Calculated properties

HISS + transition-state theory with a kT/h prefactor run on •Ga≡N3 defect near the interface of SiO2 on polar-face Al0.25Ga0.75N, 0.6 Å into the Al0.25Ga0.75N from interface 1, the metal face, (0001), of Al0.25Ga0.75N against SiO2, total charge 0, reaction: among the atoms of Ga-Cl + H2O, a step that breaks Al-Cl and forms Al-O (remark: one path at one site in one model; a more direct path may be much lower; the reactants have a lower arrangement; not checked against measurements) finished: log10 of the forward rate per second (at 125 °C) = 9.4, log10 of the forward rate per second (at 400 °C) = 11.1